crystal  functional  remark  result
a-Ni–Au (54 at.% Ni and 46 at.% Au)  r2SCAN meta-GGA  a learned potential made the glass  volumetric mass density 14.33 g/cm3; average CN 11.7; average bond length 2.659 Å
amorphous Si85P15 oxide  r2SCAN+rVV10  a learned potential made the glass  volumetric mass density 2.269 g/cm3; elastic modulus 64.6 GPa; mean cationic coordination number ⟨CN⟩ 4.04; average bond length 1.610 Å; E_form -2.84 eV per atom
non-crystalline AlZrON (33.2 at.% Al, 7.3 at.% Zr, 50 at.% O and 9.5 at.% N)  r2SCAN+rVV10  a learned potential made the glass  volumetric mass density 3.640 g/cm3; elastic modulus 157 GPa; mean cationic coordination number ⟨CN⟩ 4.75; average bond length 1.896 Å; E_form -2.95 eV per atom
non-crystalline hafnium silicon barium oxide (Si/(Hf+Si+Ba) = 0.27, Ba/(Hf+Si+Ba) = 0.2)  r2SCAN+rVV10  a learned potential made the glass  volumetric mass density 6.439 g/cm3; elastic modulus 83.2 GPa; mean cationic coordination number ⟨CN⟩ 5.85; average bond length 2.204 Å; E_form -3.46 eV per atom
non-crystalline tin indium zinc zirconium oxide (In/(Sn+In+Zn+Zr) = 0.28, Zn/(Sn+In+Zn+Zr) = 0.26, Zr/(Sn+In+Zn+Zr) = 0.17)  r2SCAN+rVV10  a learned potential made the glass  volumetric mass density 6.209 g/cm3; elastic modulus 107 GPa; mean cationic coordination number ⟨CN⟩ 5.47; average bond length 2.088 Å; E_form -2.08 eV per atom
non-crystalline HfMgAlON (28.4 at.% Hf, 9.1 at.% Mg, 2 at.% Al, 44.2 at.% O and 16.4 at.% N)  r2SCAN+rVV10  a learned potential made the glass  volumetric mass density 8.335 g/cm3; elastic modulus 149 GPa; mean cationic coordination number ⟨CN⟩ 5.61; average bond length 2.090 Å; E_form -2.99 eV per atom
non-crystalline zirconium titanium silicon oxide (Zr0.58Ti0.3Si0.12O2)  r2SCAN+rVV10  a learned potential made the glass  volumetric mass density 4.702 g/cm3; elastic modulus 128 GPa; mean cationic coordination number ⟨CN⟩ 5.93; average bond length 2.035 Å; E_form -3.46 eV per atom
amorphous Ni52Fe25B23  r2SCAN meta-GGA  a learned potential made the glass  volumetric mass density 7.950 g/cm3; average CN 11.9; average bond length 2.396 Å; E_form -0.0659 eV per atom
amorphous As44Se56  a learned potential  -  volumetric mass density 4.251 g/cm3; number density (ρN) 33.17 atoms/nm³; mean coordination number (MCN) 2.448
non-crystalline hafnium lanthanum aluminum zirconium oxide (La/(Hf+La+Al+Zr) = 0.31, Al/(Hf+La+Al+Zr) = 0.15, Zr/(Hf+La+Al+Zr) = 0.12)  r2SCAN+rVV10  a learned potential made the glass  volumetric mass density 7.139 g/cm3; elastic modulus 118 GPa; mean cationic coordination number ⟨CN⟩ 6.29; average bond length 2.222 Å; E_form -3.69 eV per atom
non-crystalline silicon aluminum phosphorus barium oxide (Al/(Si+Al+P+Ba) = 0.28, P/(Si+Al+P+Ba) = 0.28, Ba/(Si+Al+P+Ba) = 0.05)  r2SCAN+rVV10  a learned potential made the glass  volumetric mass density 2.493 g/cm3; elastic modulus 60.4 GPa; mean cationic coordination number ⟨CN⟩ 4.24; average bond length 1.750 Å; E_form -2.88 eV per atom
non-crystalline As–Se (38 at.% As and 62 at.% Se)  r2SCAN+rVV10  a learned potential made the glass  volumetric mass density 4.422 g/cm3; elastic modulus 14.0 GPa; average CN 2.38; average bond length 2.424 Å; E_form -0.0307 eV per atom
non-crystalline SbTeSe (atomic ratio Sb:Te:Se = 20:20:60)  r2SCAN+rVV10  a learned potential made the glass  volumetric mass density 5.223 g/cm3; elastic modulus 19.2 GPa; average bond length 2.625 Å; E_form -0.0400 eV per atom
non-crystalline titanium gallium oxide (Ga/(Ti+Ga) = 0.4)  r2SCAN+rVV10  a learned potential made the glass  volumetric mass density 4.408 g/cm3; elastic modulus 120 GPa; mean cationic coordination number ⟨CN⟩ 5.27; average bond length 1.926 Å; E_form -2.82 eV per atom
non-crystalline LaAlSiON (28.6 at.% La, 8 at.% Al, 3.6 at.% Si, 55 at.% O and 4.8 at.% N)  r2SCAN+rVV10  a learned potential made the glass  volumetric mass density 5.596 g/cm3; elastic modulus 90.7 GPa; mean cationic coordination number ⟨CN⟩ 5.98; average bond length 2.350 Å; E_form -3.39 eV per atom
non-crystalline IGZO (Zn:In:Ga = 64:30:6)  r2SCAN+rVV10  a learned potential made the glass  volumetric mass density 5.915 g/cm3; elastic modulus 90.3 GPa; mean cationic coordination number ⟨CN⟩ 4.53; average bond length 2.038 Å; E_form -1.63 eV per atom
amorphous Si73Al27 oxynitride with 65% N  r2SCAN+rVV10  a learned potential made the glass  volumetric mass density 2.962 g/cm3; elastic modulus 201 GPa; mean cationic coordination number ⟨CN⟩ 4.08; average bond length 1.750 Å; E_form -1.74 eV per atom
non-crystalline silicon yttrium aluminum oxide (Y/(Si+Y+Al) = 0.18, Al/(Si+Y+Al) = 0.14)  a learned potential  -  volumetric mass density 2.790 g/cm3; number density (ρN) 69.86 atoms/nm³; mean cationic coordination number 4.434
non-crystalline Sb–Te–S (23 at.% Sb, 16.2 at.% Te and 60.8 at.% S)  a learned potential  -  volumetric mass density 4.038 g/cm3; number density (ρN) 35.69 atoms/nm³
non-crystalline SiAlON (28 at.% Si, 8.8 at.% Al, 51.2 at.% O and 12 at.% N)  r2SCAN+rVV10  a learned potential made the glass  volumetric mass density 2.617 g/cm3; elastic modulus 115 GPa; mean cationic coordination number ⟨CN⟩ 4.04; average bond length 1.687 Å; E_form -2.57 eV per atom
amorphous Al56Sc28La16 oxide  r2SCAN+rVV10  a learned potential made the glass  volumetric mass density 4.018 g/cm3; elastic modulus 115 GPa; mean cationic coordination number ⟨CN⟩ 5.32; average bond length 2.058 Å; E_form -3.48 eV per atom
a-Ti–Co–Zr (48 at.% Ti, 35 at.% Co and 17 at.% Zr)  r2SCAN meta-GGA  a learned potential made the glass  volumetric mass density 6.331 g/cm3; average CN 12.4; average bond length 2.813 Å; E_form -0.0938 eV per atom
non-crystalline Ag–Ge–Te (6 at.% Ag, 11 at.% Ge and 83 at.% Te)  r2SCAN+rVV10  a learned potential made the glass  volumetric mass density 5.904 g/cm3; elastic modulus 23.0 GPa; average CN 2.77; average bond length 2.811 Å; E_form 0.0888 eV per atom
amorphous Al67Zr27Hf6 oxide  r2SCAN+rVV10  a learned potential made the glass  volumetric mass density 4.416 g/cm3; elastic modulus 146 GPa; mean cationic coordination number ⟨CN⟩ 5.25; average bond length 1.937 Å; E_form -3.38 eV per atom
a-Co–Nb–Ni–Mo (64 at.% Co, 16 at.% Nb, 12 at.% Ni and 8 at.% Mo)  r2SCAN meta-GGA  a learned potential made the glass  volumetric mass density 9.058 g/cm3; average CN 12.4; average bond length 2.601 Å; E_form 0.109 eV per atom
non-crystalline yttrium hafnium zirconium oxide (Hf/(Y+Hf+Zr) = 0.31, Zr/(Y+Hf+Zr) = 0.3)  r2SCAN+rVV10  a learned potential made the glass  volumetric mass density 6.686 g/cm3; elastic modulus 132 GPa; mean cationic coordination number ⟨CN⟩ 6.55; average bond length 2.204 Å; E_form -3.77 eV per atom
amorphous Si71Sr19La10 oxynitride with 63% N  r2SCAN+rVV10  a learned potential made the glass  volumetric mass density 3.697 g/cm3; elastic modulus 128 GPa; mean cationic coordination number ⟨CN⟩ 4.80; average bond length 2.100 Å; E_form -1.92 eV per atom
non-crystalline SiYAlTiON (16.8 at.% Si, 10.7 at.% Y, 7.6 at.% Al, 3.1 at.% Ti, 51.3 at.% O and 10.5 at.% N)  a learned potential  -  volumetric mass density 3.512 g/cm3; number density (ρN) 77.14 atoms/nm³; mean cationic coordination number 4.858
amorphous Hf93Pb7 oxide  r2SCAN+rVV10  a learned potential made the glass  volumetric mass density 9.443 g/cm3; elastic modulus 149 GPa; mean cationic coordination number ⟨CN⟩ 6.41; average bond length 2.138 Å; E_form -3.61 eV per atom
amorphous Si36Ge28Se36  r2SCAN+rVV10  a learned potential made the glass  volumetric mass density 3.933 g/cm3; elastic modulus 50.0 GPa; average CN 3.26; average bond length 2.385 Å; E_form -0.0835 eV per atom
a-Co–Nb (82 at.% Co and 18 at.% Nb)  r2SCAN meta-GGA  a learned potential made the glass  volumetric mass density 8.898 g/cm3; average CN 12.6; average bond length 2.592 Å; E_form 0.0804 eV per atom
non-crystalline tin aluminum zinc oxide (Al/(Sn+Al+Zn) = 0.11, Zn/(Sn+Al+Zn) = 0.11)  r2SCAN+rVV10  a learned potential made the glass  volumetric mass density 6.249 g/cm3; elastic modulus 130 GPa; mean cationic coordination number ⟨CN⟩ 5.60; average bond length 2.043 Å; E_form -1.86 eV per atom